formula; case; functional; remark; result
VN(001)/P4mm-BaTiO3(001)/VN(001) capacitor under short-circuit boundary conditions; 17 cation planes thick, ending in TiO2, rock-salt VN strained to fit the film, abrupt single-domain model, at the interface that the polarization points toward; r²SCAN+rVV10; not checked against measurements; "area-normalised count of contacts from film oxygen to electrode vanadium 12.7 per nm²; smallest interatomic separation between film-side O and electrode-side V 2.03 Å; interatomic distance averaged over O(film)···V(electrode) contacts 2.03 Å; area-normalised count of contacts from film titanium to electrode nitrogen 6.4 per nm²; smallest interatomic separation between film-side Ti and electrode-side N 2.12 Å; interatomic distance averaged over Ti(film)···N(electrode) contacts 2.12 Å"
V(111)/Pca2_1-Hf0.5Zr0.5O2(111)/V(111) junction in short circuit; 6 cation planes thick, ordered alloy, bcc V strained to fit the film, abrupt single-domain model, polarization counted from cubic fluorite, at the interface that the polarization points toward; r²SCAN+rVV10; "not checked against measurements; an electrode reconstructed"; "area-normalised count of contacts from film oxygen to electrode vanadium 11.0 per nm²; smallest interatomic separation between film-side O and electrode-side V 1.89 Å; interatomic distance averaged over O(film)···V(electrode) contacts 2.00 Å; area-normalised count of contacts from film zirconium to electrode vanadium 19.9 per nm²; smallest interatomic separation between film-side Zr and electrode-side V 2.75 Å; interatomic distance averaged over Zr(film)···V(electrode) contacts 3.35 Å"
a shorted capacitor of polar (Pca21) Hf0.5Zr0.5O2 (111) between V-ended VN(111) electrodes; 6 cation planes thick, ordered alloy, rock-salt VN strained to fit the film, abrupt single-domain model, polarization counted from cubic fluorite, at the interface that the polarization points away from; r²SCAN+rVV10; "not checked against measurements; the electrode is strained by up to 6.9%; an electrode reconstructed"; "area-normalised count of contacts from film oxygen to electrode vanadium 22.1 per nm²; smallest interatomic separation between film-side O and electrode-side V 2.07 Å; interatomic distance averaged over O(film)···V(electrode) contacts 2.17 Å; area-normalised count of contacts from film hafnium to electrode vanadium 17.7 per nm²; smallest interatomic separation between film-side Hf and electrode-side V 2.77 Å; interatomic distance averaged over Hf(film)···V(electrode) contacts 3.30 Å"
T-phase (P4mm) PbTiO3 (001) layer between two grounded V (001) contacts; 17 cation planes thick, ending in TiO2, bcc V strained to fit the film, abrupt single-domain model, at the interface that the polarization points away from; r²SCAN+rVV10; "not checked against measurements; the electrode is strained by up to 7.9%"; "area-normalised count of contacts from film oxygen to electrode vanadium 13.3 per nm²; smallest interatomic separation between film-side O and electrode-side V 1.89 Å; interatomic distance averaged over O(film)···V(electrode) contacts 1.89 Å; area-normalised count of contacts from film titanium to electrode vanadium 26.6 per nm²; smallest interatomic separation between film-side Ti and electrode-side V 3.02 Å; interatomic distance averaged over Ti(film)···V(electrode) contacts 3.02 Å"